| Formula | System | Functional | Density [g/cm³] | Effective polar phonon frequency [cm-1] |
|---|---|---|---|---|
| polar orthorhombic (Pca21) Hf0.5Zr0.5O2 with Gd on 6.25% of the cation sites and F on 3.12% of the anion sites | stress-free, one quasi-random Hf15Zr15Gd2O62F2 cell | r²SCAN+rVV10 | 8.227 | 303 |
| polar o-ZrO2 with 6.25% of the cations replaced by Ti | (001) film at -1% biaxial strain, one quasi-random Zr30Ti2O64 cell | r²SCAN+rVV10 | 6.038 | 305 |